Q: What does vdW-DF-C09 give for tetragonal NbSiSb in P4/nmm, #129 (remark: doubtful: it includes the strain energy of another functional's geometry)?
A: The ΔH_f is -0.46 eV/atom.

Task: estimate the AM05 result for monoclinic Cd2SnPbAs2Sb2 in C2, #5.
Answer: ΔH_f 0.05 eV/atom

Q: What does PET-OMat-S (machine-learned potential) give for Nb4NiPdS8 in P-1?
A: The ΔH_f is -0.87 eV/atom.

Q: What does HSE06 hybrid DFT give for hexagonal CrIr5 in P-62m, #189 (remark: doubtful: it includes the strain energy of another functional's geometry)?
A: The ΔH_f is 0.11 eV/atom.

Task: estimate the r²SCAN+rVV10 result for trigonal Ca2MgS3 in P-3m1, #164.
Answer: ΔH_f -2.26 eV/atom

Q: What does SCAN give for monoclinic MgSiPAs in Cc, #9 (remark: doubtful: it includes the strain energy of another functional's geometry)?
A: The ΔH_f is -0.46 eV/atom.

Q: What does optB88-vdW give for Ga5N3Se2S in Pmm2 (remark: doubtful: it includes the strain energy of another functional's geometry)?
A: The ΔH_f is -0.56 eV/atom.

Q: What does DFT (PBEsol) give for cubic Mn2FeAs in F-43m, #216?
A: The ΔH_f is -0.12 eV/atom.

Task: estimate the HSE06 hybrid DFT result for orthorhombic Ta3NbS8 in Immm, #71.
Answer: ΔH_f -0.98 eV/atom

Q: What does optB86b-vdW give for trigonal VMoC in P3m1, #156 (remark: doubtful: it includes the strain energy of another functional's geometry)?
A: The ΔH_f is -0.36 eV/atom.

Q: What does WC give for tetragonal Mg2Cd2S3Se in P4/mmm, #123?
A: The ΔH_f is -0.96 eV/atom.

Task: estimate the HSE06 hybrid DFT result for monoclinic SnSeO5 in C2/c, #15.
Answer: ΔH_f -0.99 eV/atom

Q: What does BEEF-vdW give for tetragonal Y8Ni4Al3Ga in I4/mmm, #139 (remark: doubtful: it includes the strain energy of another functional's geometry)?
A: The ΔH_f is -0.44 eV/atom.

Q: What does DFT-LDA give for monoclinic Ta4SeS11 in Pm, #6 (remark: doubtful: it includes the strain energy of another functional's geometry)?
A: The ΔH_f is -1.01 eV/atom.

Task: estimate the HSE06 hybrid DFT result for rhombohedral Rb5AgAs2 in R-3m, #166.
Answer: ΔH_f -0.35 eV/atom

Q: What does DFT (PBEsol) give for tetragonal RuCuAl3 in I4mm, #107?
A: The ΔH_f is -0.42 eV/atom.

Task: estimate the mBEEF result for monoclinic ZrTiS2Se2 in P2/m, #10 (remark: doubtful: it includes the strain energy of another functional's geometry).
Answer: ΔH_f -1.39 eV/atom

Task: estimate the DFT (PBEsol) result for rhombohedral CoNi3Cu4 in R3m, #160.
Answer: ΔH_f 0.05 eV/atom

Q: What does r2SCAN meta-GGA give for orthorhombic V3Ru in Cmcm, #63?
A: The ΔH_f is -0.34 eV/atom.

Task: estimate the rVV10 result for a sheet of monoclinic HfZrS2Te2 in C2/m, #12 (1 layer).
Answer: ΔH_f -1.13 eV/atom

Task: estimate the HSE06 hybrid DFT result for Ti2TaNbSe8 in Cm (remark: doubtful: it includes the strain energy of another functional's geometry).
Answer: ΔH_f -0.82 eV/atom

Q: What does r2SCAN meta-GGA give for orthorhombic BaSrIrO4 in Cmcm, #63?
A: The ΔH_f is -2.15 eV/atom.

Task: estimate the PET-OMat-S (machine-learned potential) result for orthorhombic CuHg2AlTe4 in Pmn2_1, #31.
Answer: ΔH_f -0.25 eV/atom

Q: What does r2SCAN meta-GGA give for tetragonal Sc5SiS4 in I4/m, #87?
A: The ΔH_f is -1.91 eV/atom.

Q: What does DFT (PBEsol) give for orthorhombic ZrTi3Ta4Ge4 in Amm2, #38?
A: The ΔH_f is -0.55 eV/atom.

Q: What does HSE06 hybrid DFT give for ZrTiWTe6 in P312 (remark: doubtful: it includes the strain energy of another functional's geometry)?
A: The ΔH_f is -0.54 eV/atom.

Task: estimate the DFT (PBEsol) result for monoclinic TaNb2Al9 in C2/m, #12.
Answer: ΔH_f -0.40 eV/atom

Q: What does DFT-LDA give for monoclinic Ca3MgMo4O16 in C2, #5 (remark: doubtful: it includes the strain energy of another functional's geometry)?
A: The ΔH_f is -2.80 eV/atom.

Q: What does HSE06+D3(BJ) give for a sheet of tetragonal Ti2SiAsTe2 in P-4m2, #115 (1 layer) (remark: doubtful: it includes the strain energy of another functional's geometry)?
A: The ΔH_f is -0.64 eV/atom.

Q: What does DFT (PBEsol) give for orthorhombic Rh4Cu3NiAl4 in Amm2, #38?
A: The ΔH_f is -0.25 eV/atom.

Q: What does PET-OMAD-S (machine-learned potential) give for rhombohedral Cs5AuP2 in R-3m, #166?
A: The ΔH_f is -0.36 eV/atom.

Task: estimate the rVV10 result for trigonal TiP2O6F2 in P-3m1, #164.
Answer: ΔH_f -2.65 eV/atom